Calculations on Ir2Ti3Ta3 (space group R32) with MACE-MPA-0 (machine-learned potential) yield a lowest optical phonon at the zone centre (negative if imaginary) of 72.75 cm⁻¹.